Simulation summary

r2SCAN+rVV10 predicts that benzotriazole adsorbed on bare TiN(100) (molecularly adsorbed at 0.86 per nm²) (remark: the program warned about an electronic state) has a shortest bond from adsorbate N to surface Ti of 2.18 Å, a largest change in N-N bond length on adsorption of 0.057 Å, a largest change in C-C bond length on adsorption of 0.012 Å and a largest Δd(C-N) on adsorption of -0.012 Å.